## C₂H₈Cl₃CuN [P1̄]
r²SCAN+rVV10 results
C 2p PDOS per atom integrated over occupied states: 3.1
DOS-weighted average of E − E_VBM over occupied C 2p states: -5.24 eV
Cl 3p PDOS per atom integrated over occupied states: 5.6
DOS-weighted average of E − E_VBM over occupied Cl 3p states: -2.14 eV

## SrLa₂TiN₄ [Cmcm]
r2SCAN results
La 5d PDOS per atom integrated over occupied states: 1.5
DOS-weighted average of E − E_VBM over occupied La 5d states: -1.86 eV
La 4f PDOS per atom integrated over occupied states: 0.2
DOS-weighted average of E − E_VBM over occupied La 4f states: -1.18 eV
Ti 3d PDOS per atom integrated over occupied states: 2.3
DOS-weighted average of E − E_VBM over occupied Ti 3d states: -2.23 eV

## CaHf₂Zn₉ [R3̄m]
r2SCAN results
Hf 5d PDOS per atom integrated over occupied states: 3.7
normalized first moment of the occupied Hf 5d projected density of states about E_F: -1.78 eV
Zn 3d PDOS per atom integrated over occupied states: 10
normalized first moment of the occupied Zn 3d projected density of states about E_F: -7.53 eV

## C₂₂H₃₈N₂O₆S₂ [P1̄]
r²SCAN+rVV10 results
C 2p PDOS per atom integrated over occupied states: 3.0
DOS-weighted average of E − E_VBM over occupied C 2p states: -4.43 eV
H 1s PDOS per atom integrated over occupied states: 0.6
DOS-weighted average of E − E_VBM over occupied H 1s states: -4.82 eV
O 2p PDOS per atom integrated over occupied states: 4.9
DOS-weighted average of E − E_VBM over occupied O 2p states: -2.91 eV

## RbK2PdF6 [P21/c]
r2SCAN results
Rb 4p PDOS per atom integrated over occupied states: 6.0
DOS-weighted average of E − E_VBM over occupied Rb 4p states: -9.42 eV
K 3p PDOS per atom integrated over occupied states: 6.0
DOS-weighted average of E − E_VBM over occupied K 3p states: -12.05 eV
Pd 4d PDOS per atom integrated over occupied states: 7.9
DOS-weighted average of E − E_VBM over occupied Pd 4d states: -3.12 eV

## Ba₂In₃Sn [Pmm2]
r2SCAN results
Sn 5s PDOS per atom integrated over occupied states: 1.4
normalized first moment of the occupied Sn 5s projected density of states about E_F: -7.59 eV
Sn 5p PDOS per atom integrated over occupied states: 3.3
normalized first moment of the occupied Sn 5p projected density of states about E_F: -2.22 eV

## Na₃Y₃TeS₈ [R3̄m]
r2SCAN results
Y 4d PDOS per atom integrated over occupied states: 1.7
Te 5s PDOS per atom integrated over occupied states: 2.0
DOS-weighted average of E − E_VBM over occupied Te 5s states: -10.84 eV
Te 5p PDOS per atom integrated over occupied states: 2.9
S 3p PDOS per atom integrated over occupied states: 4.8
DOS-weighted average of E − E_VBM over occupied S 3p states: -2.01 eV

## La5NiZn2 [Pbam]
r2SCAN results
Zn 3d PDOS per atom integrated over occupied states: 9.9
normalized first moment of the occupied Zn 3d projected density of states about E_F: -7.04 eV

## C₁₁H₈CdClN₃S [P1̄]
r²SCAN+rVV10 results
Cd 4d PDOS per atom integrated over occupied states: 10
DOS-weighted average of E − E_VBM over occupied Cd 4d states: -6.70 eV
C 2p PDOS per atom integrated over occupied states: 2.7
DOS-weighted average of E − E_VBM over occupied C 2p states: -5.02 eV
N 2p PDOS per atom integrated over occupied states: 3.7
DOS-weighted average of E − E_VBM over occupied N 2p states: -3.87 eV

## SrLaZn₂ [P4/mmm]
r2SCAN results
La 5d PDOS per atom integrated over occupied states: 2.9
normalized first moment of the occupied La 5d projected density of states about E_F: -1.51 eV
La 4f PDOS per atom integrated over occupied states: 0.2
normalized first moment of the occupied La 4f projected density of states about E_F: -0.83 eV
Zn 3d PDOS per atom integrated over occupied states: 10
normalized first moment of the occupied Zn 3d projected density of states about E_F: -7.21 eV

## TlInW₂O₈ [C2/c]
r2SCAN results
In 5p PDOS per atom integrated over occupied states: 0.7
DOS-weighted average of E − E_VBM over occupied In 5p states: -4.49 eV
W 5d PDOS per atom integrated over occupied states: 3.1
DOS-weighted average of E − E_VBM over occupied W 5d states: -4.66 eV
O 2p PDOS per atom integrated over occupied states: 4.8
DOS-weighted average of E − E_VBM over occupied O 2p states: -3.01 eV

## Ba2CrUS6 [C2/m]
r2SCAN results
Ba 5p PDOS per atom integrated over occupied states: 6.0
DOS-weighted average of E − E_VBM over occupied Ba 5p states: -12.34 eV
Cr 3d PDOS per atom integrated over occupied states: 4.7
DOS-weighted average of E − E_VBM over occupied Cr 3d states: -2.33 eV
U 6d PDOS per atom integrated over occupied states: 2.9
U 5f PDOS per atom integrated over occupied states: 2.9